[PBEsol on r²SCAN geometries] titanium in place of an copper atom in amorphous Cu50Ta50, mean value over the sites sampled (remark: not checked against measurements; a learned potential made the glass; only 1 site gave a value; sites were chosen for an easy hop of the host's atom): barrier to hop into a neighbouring Cu vacancy = 0.58 eV
[RPBE on r²SCAN geometries] rhodium in place of an copper atom in amorphous Cu50Zr50, mean value over the sites sampled (remark: not checked against measurements; a learned potential made the glass; some hops end in hardly any well; sites were chosen for an easy hop of the host's atom): barrier to hop into a neighbouring Cu vacancy = 0.82 eV